Simulation summary

Q: What does PBEsol+DMFT give for FeRhPt4 (Amm2)?
A: The largest lasting moment of a d shell in the paramagnet is 2.930 μB and the largest instantaneous moment of a d shell is 3.072 μB.

Task: estimate the HISS result for cubic Sb1 Sn1 V6 (Pm-3) (remark: without LO-TO splitting).
Answer: top optical phonon 287 cm-1

Q: What does r2SCAN give for cubic Pt1 Yb1 (Pm-3m) ((111)-plane biaxial strain: -1.2%) (remark: doubtful)?
A: The lattice constant a is 3.426 Å, the mean distance to the nearest neighbour is 2.951 Å, the shortest distance from Pt to its first shell of neighbours is 2.951 Å, the longest distance from Pt to its first shell of neighbours is 3.016 Å and the strain normal to the (111) plane is 1.238 %.

Q: What does LDA give for a sheet of PuI3?
A: The largest spin moment on one atom is 4.907 μB.

Q: What does r2SCAN give for Cd5OTe4 (I-4m2) (at 1.5 GPa)?
A: The lattice constant a is 4.459 Å, the lattice constant c is 29.46 Å, the density is 6.172 g/cm³, the mean distance to the nearest neighbour is 2.646 Å, the shortest distance from Te to its first shell of neighbours is 2.790 Å and the longest distance from Te to its first shell of neighbours is 2.820 Å.

Task: estimate the PBEsol result for tetragonal Ag4 Au4 Cd1 (I4/mmm).
Answer: density of states within about 0.2 eV of the Fermi level 0.274 states/eV per atom

Q: What does PET-OMat-S (machine-learned potential) give for Nb3CrAl2C2 (P3m1)?
A: The elastic constant C44 is 126.1 GPa, the Poisson's ratio (Hill average) is 0.232, the longitudinal speed of sound in a polycrystal is 7.014 km/s, the transverse speed of sound in a polycrystal is 4.145 km/s and the elastic Debye temperature is 567.6 K.

Task: estimate the PBEsol result for tetragonal Al1 C1 Fe2 Ru1 (P4/mmm).
Answer: energy of formation -0.2 eV/atom